Calculations on gaseous SiHMe(OEt)2 with PBE0-D3(BJ) yield a r(Si-H) between the central atom and the ligand of 1.483 angstrom, a r(Si-C) between the central atom and the ligand of 1.854 angstrom, a r(Si-O) between the central atom and the ligand of 1.643 angstrom, an intrinsic atomic orbital partial charge on the central silicon of 1.40 e and a q(Si) of the central atom from Bader analysis of 3.04 e.
Calculations on a pair made of an Al-on-Hf substitution and a F-on-O substitution in ferroelectric orthorhombic hafnium oxide (most favourable atomic arrangement for each defect charge) with DD-r2SCAN (remark: not checked against measurements) yield an Ω_rel for q = -2 with E_F at the valence-band maximum of -2.5 Å^3, a relaxation volume in charge state -2 with the Fermi level at the conduction band minimum of -6.1 Å^3, a gradient of formation energy against tensile biaxial strain, (001) plane, charge -2, p-type limit (E_F at VBM) of -19 meV/% and a rate of change of formation energy with axial tensile strain, stress applied along [100] only, charge -2, electron chemical potential at the valence band maximum of 28 meV/%.
Calculations on the gas-phase reaction GeCl2(NH3) → GeCl2 + NH3 with PBE0-D3(BJ) (remark: not checked against measurements) yield a reaction enthalpy for bond cleavage at 298 K of 87.9 kJ mol⁻¹ and a reaction entropy ΔS_r (298 K, 1 bar) of 133 J/(mol K).
With transition-state theory on HSE06-D3(BJ)//r2SCAN+rVV10, we obtain for the reaction O-H* + hexyne → O-(hexyne·H)* (hexyne = 3-hexyne) on amorphous Al2O3 with 7.2 OH per 100 Å² of surface (surface cell area 1.11 nm², p = 10 Pa) (remark: r2SCAN+rVV10 missed its lab check on sticking probabilities; a lower path may exist; includes a surface proton's move; one patch of a glass that a learned potential made; the product can fall back, so it assumes a further step that takes 1 s; the slab has a lower form) a log10 of the net rate per site in s⁻¹ at 150 °C, ignoring competing reactions of -13.6, a log10 of the net rate per site in s⁻¹ at 250 °C, ignoring competing reactions of -11.3, a log10 of the net rate per site in s⁻¹ at 350 °C, ignoring competing reactions of -10.2 and a log10 of the net rate per site in s⁻¹ at 450 °C, ignoring competing reactions of -10.7.
Calculations on HfCp2Me2 adsorbed on amorphous SiO2 with 4.1 F per nm² (molecular adsorption, coverage 0.69 nm⁻²) with r2SCAN+rVV10 (remark: one small patch, and a learned potential made the glass; the surface is metastable, as it has a lower form) yield a d_min(H_ads···O_surf), nonbonded of 2.48 angstrom and a largest change in hafnium-carbon bond length on adsorption of -0.021 angstrom.
Calculations on a Cl-on-O substitution in cubic scandium oxide with HSE06 hybrid DFT yield a Cl–Sc nearest-neighbour bond length for charge +1 of 2.36 angstrom, a Cl displacement from the ideal lattice site, charge state +1 of 0.28 angstrom, a Cl–Sc nearest-neighbour bond length for charge 0 of 2.36 angstrom, a Cl displacement from the ideal lattice site, charge state 0 of 0.30 angstrom, a Cl–Sc nearest-neighbour bond length for charge -1 of 2.37 angstrom and a Cl displacement from the ideal lattice site, charge state -1 of 0.28 angstrom.
Calculations on an added hydrogen atom in amorphous Ru50Ta50 (not ZPE-corrected, mean across cells) with PBEsol on rescaled r2SCAN geometries (remark: the same calculation in r2SCAN missed its lab check on diffusion barriers; a learned potential made the glass) yield a solution energy E_s per dissolved atom at the energetically preferred site, from H2 gas of -0.46 eV.
With r2SCAN-D4//ωB97X-D3(BJ), we obtain for the gas-phase dissociative ionization e⁻ + BHMe → BH⁺ + CH3 + 2 e⁻ (remark: not checked against measurements) a thermochemical threshold at 0 K of 13.27 eV.
With r2SCAN meta-GGA, we obtain for the B_Si substitutional defect at the (011) twin boundary in MnP-type NiSi (solute replacing Si at 2.0 Å from the GB plane, coverage of 1 atom per 0.66 nm²) (remark: not checked against measurements) a ΔE_seg from a substitutional site in bulk NiSi (negative = attractive) of -0.19 eV.
Calculations on the gas-phase DEA channel W(PF3)3 + e⁻ → W(PF3)2 + PF3⁻ with ωB97M-V//ωB97X-D3(BJ) (remark: not checked against measurements) yield a thermochemical threshold at 0 K of 3.09 eV.
Calculations on SiMe3(OMe) adsorbed on bare NiAl(110) (coverage 1.08 per nm², intact) with r2SCAN+rVV10 yield a shortest O_ads–Al_surf bond distance of 2.08 angstrom, a largest change in silicon-oxygen bond length on adsorption of 0.074 angstrom, a largest change in carbon-oxygen bond length on adsorption of 0.040 angstrom and a largest change in silicon-carbon bond length on adsorption of -0.021 angstrom.
Calculations on gaseous SiCl2(OH)⁺ (singlet, cation of: dichloro(hydroxo)silicon) with ωB97X-D3(BJ) yield a ZPE of 0.505 eV, a lowest harmonic vibrational frequency of 196 cm⁻¹ and a highest vibrational frequency in the harmonic approximation of 3837 cm⁻¹.
With r2SCAN meta-GGA, we obtain for an In atom (bonded to 6 O; 3.75 Å from the defect) at interstitial H (charge -1; as a hydroxyl; nearest metals Ga at 2.4 Å, In at 2.7 Å, In at 2.9 Å, Zn at 2.9 Å and In at 3.1 Å) in amorphous In-Ga-Zn oxide (In:Ga:Zn = 2:1:1) (remark: such values missed their lab check, which had only other elements; a learned potential made the glass; the structure isn't a minimum in HSE06; it may ionize in a larger cell; metals trap two of the electrons, and in HSE06 such forms are almost never as stable as charge +1; includes a lasting rearrangement of the glass; the sign means little, as η is near 1) a ¹¹⁵In C_Q of 126 MHz and an EFG asymmetry parameter η of 0.97.
With PBEsol on r2SCAN geometries, we obtain for interstitial In in H-free amorphous SiOC at 9% C (charge state 0, averaged over the lowest-energy site in each cell) (remark: not checked against measurements; the glass is a bond-switching model; charge or spin leaves the guest in some cells) a solution energy with respect to elemental bulk In of 1.85 eV and a solution energy relative to a free In atom of -0.88 eV.
Calculations on a surface Y atom (bonded to 5 O; 0.8 Å below the surface's top heavy atom; one of 12 alike) of clean Y2O3(111) (bixbyite, space group Ia-3) with PBEsol ΔSCF on r2SCAN+rVV10 geometries (remark: its lab check passed, but had no case like this; less sure for a transition metal in a compound) yield an Y 3d5/2 core-level shift with respect to the substrate line of 0.03 eV.
Calculations on a Ta-on-C substitution in 4H-silicon carbide (site 2a, first coordination shell 4 × Si, average site–Si distance 1.89 Å) with DD-RSH-CAM (remark: spin-orbit coupling matters here, and is left out; less sure for a partly filled d or f shell) yield a trap level E_t − E_v (3+/2+) of 0.50 eV, a trap depth E_c − E_t (3+/2+) of 2.84 eV, a trap level E_t − E_v (2+/+) of 1.42 eV, a trap depth E_c − E_t (2+/+) of 1.91 eV, a trap level E_t − E_v (+/0) of 2.57 eV and a trap depth E_c − E_t (+/0) of 0.77 eV.
With HSE06-D3//r2SCAN+rVV10, we obtain for pyrrole adsorbed on Si0.5Ge0.5(100)-(2×1), with one H on each dimer atom (molecular adsorption, coverage 0.82 nm⁻²) (remark: not checked against measurements; one random arrangement of the alloy) an energy of adsorption, negative when adsorption is favorable of -0.40 eV.
With PBEsol + Landauer transport, we obtain for the Σ19 (532)[-111] symmetric tilt grain boundary in bcc Mo (remark: the same calculation in r2SCAN missed its lab check) an ASR (area-specific resistance) of 0.744 fΩ m², a mean probability of electron backscattering at the interface of 48.0 % and a conductance per area from the Landauer formula of 0.6447 ×10¹⁵ S/m².
With HSE06 hybrid DFT, we obtain for a Ga-on-Cd substitution in wurtzite cadmium sulfide in #186 (each chemical potential set to the energy per atom of the pure element) (remark: not checked against measurements) a defect formation energy with E_F halfway between the VBM and CBM of -0.55 eV, an energetically most favorable charge state, Fermi level halfway between VBM and CBM of 1 e and a defect formation energy at the valence band maximum (q = +1) of -1.66 eV.
Calculations on a Ga dangling bond (backed by three N) with added OH near the interface of Al2O3 on Al0.25Ga0.75N(0001) (0.8 Å deep in Al0.25Ga0.75N, interface 1, Ga-face (0001) Al0.25Ga0.75N/Al2O3) with HSE06 hybrid DFT (remark: one site in one model; the passivant also bonds to other atoms) yield a total spin moment in charge state 0 of 0.00 μB.
Calculations on a W-on-Ga substitution in monoclinic InGaZnO4 (IGZO) in #10 (ordered cations, spin moment of 0 μB in the +3 charge state and 1 μB in the +2 charge state) with HISS yield a configuration coordinate displacement ΔQ for the +3/+2 transition of 2.42 amu^½ Å and a largest atomic displacement between the +3 and +2 charge states of 0.08 angstrom.
With PBEsol ΔSCF on r2SCAN+rVV10 geometries, we obtain for a C atom (in a molecule with no bond to the surface; bonded to 3 H and C; one of 2 alike) of intact adsorbed iPrOH on Si(100)-2×1 surface saturated with H–Si–Si–OH dimers, all oriented the same way within a row (at a coverage of 0.85/nm²) a C 1s binding energy (referenced to the vacuum level of the adsorbate-free surface, calibrated to one measured line) of 289.36 eV.
Calculations on the product complex of the gas-phase silylation Nb((CH3)3CN)(N(CH3)2)3 + SiH4 → Nb((CH3)3CN)(N(CH3)2)2(SiH3) + HN(CH3)2 (spin multiplicity 1) with ωB97X-D3(BJ) yield a H-N bond distance (bond that forms during the reaction) of 1.02 angstrom and a H-N MBO (bond formed on reaction) of 0.93.
Calculations on HF on Al/Co-terminated CoAl(110) with rev-vdW-DF2 yield a ΔZPE of adsorption of 0.02 eV, a net QTAIM charge on the adsorbate of -0.12 e, an adsorbate-induced work function change, one adsorbate per 0.91 nm² of 0.68 eV and a highest adsorbate normal-mode frequency (harmonic approximation) of 3407 cm⁻¹.